First-principles data

compound, symmetry, method, result
IrNiYGe2, "P4/nmm, No. 129", HSE06 hybrid DFT, theoretical bandgap 0.00 eV
LaGaTeO6, P-31c, r2SCAN meta-GGA, "n-type DOS effective mass 0.60 m_e; effective density of states in the conduction band at 300 K 1.2e+19 per cm³; energy separation between the two lowest conduction bands 0.43 eV; hole effective mass m_p* 4.1 m_e; m*_DOS,h 11 m_e; N_v at 300 K 9.5e+20 per cm³"
C10H10Br2Cu2N2, "P-1, No. 2", r2SCAN+rVV10, occupation n_2p per N atom 3.3; barycentre of the filled part of the N 2p band referenced to the valence band edge E_v -6.06 eV; occupation n_1s per H atom 0.6; barycentre of the filled part of the H 1s band referenced to the valence band edge E_v -6.42 eV; occupation n_3d per Cu atom 9.8; barycentre of the filled part of the Cu 3d band referenced to the valence band edge E_v -1.22 eV
Ga3AuCu4La2, "P-4m2, No. 115", r2SCAN meta-GGA, average net Bader charge per La atom 1.57 e; average net Bader charge per Cu atom -0.40 e; average net Bader charge per Au atom -0.86 e; average net Bader charge per Ga atom -0.23 e
Rh2Hf2SbAs, "Pm, No. 6", r2SCAN + spin-orbit coupling, split-off energy Δ_so 0.056 eV; spin splitting ΔE_VB 13 meV; valence-band spin-splitting constant 0.21 eV Å; SOC-induced conduction-band spin splitting 0.00 meV
Ru4EuB4, "I4_1/acd, No. 142", r2SCAN meta-GGA, N_5d(E_F) of Eu in states/(eV·Eu atom) 0.40; N_4f(E_F) of Eu in states/(eV·Eu atom) 1.87; N_4d(E_F) of Ru in states/(eV·Ru atom) 1.13; N_2p(E_F) of B in states/(eV·B atom) 0.19
GaPd6W, "P4/mmm, No. 123", r2SCAN meta-GGA, real part ε_1 of the complex permittivity for 633 nm light 8.6; imaginary dielectric function ε_2(633 nm) 36
NbTaC, "Pnma, No. 62", r2SCAN meta-GGA, Ta-site V_zz -18.6 ×10²¹ V/m²; EFG asymmetry (Ta) 0.55; absolute value of the nuclear quadrupole coupling constant of tantalum 1427 MHz; highest Ta NQR frequency 296 MHz; Nb-site V_zz -3.46 ×10²¹ V/m²; EFG asymmetry (Nb) 0.01
Cu2RhLa8, "C2/m, No. 12", r2SCAN meta-GGA, bulk modulus K 41 GPa
Pd3NiTiZr2As4, "Pm, No. 6", r2SCAN meta-GGA, worst-axis ρ_0λ 210 ×10⁻¹⁶ Ω m²
ZnHf3N, "C2/m, No. 12", r2SCAN meta-GGA, DOS at the Fermi level 0.30 per eV per atom
CuIrHf2, "Fm-3m, No. 225", r2SCAN meta-GGA, minimum hafnium–copper bond distance d_min 2.81 angstrom; minimum hafnium–iridium bond distance d_min 2.81 angstrom
MnCuTlCl5, "C2/c, No. 15", r2SCAN+U+rVV10, net magnetization 0.23 T
Ca3C3Se, "P1, No. 1", r2SCAN meta-GGA, average net Bader charge per Ca atom 1.46 e; average net Bader charge per C atom -0.96 e; average net Bader charge per Se atom -1.50 e
BiBaO3, "C2/m, No. 12", r2SCAN meta-GGA, real part ε_1 of the complex permittivity for 633 nm light 1.6; imaginary dielectric function ε_2(633 nm) 5.3
Ni3MoO4(TeO3)2, P212121, r2SCAN+U, largest sphere-integrated spin magnetisation 1.69 μ_B; mean spin-splitting energy over the uppermost 1 eV of the occupied bands 0.004 eV; avg. spin splitting (CBM to CBM + 1 eV) 0.003 eV; ΔE (lowest non-altermagnetic order minus lowest altermagnetic order) 0.5 meV per magnetic atom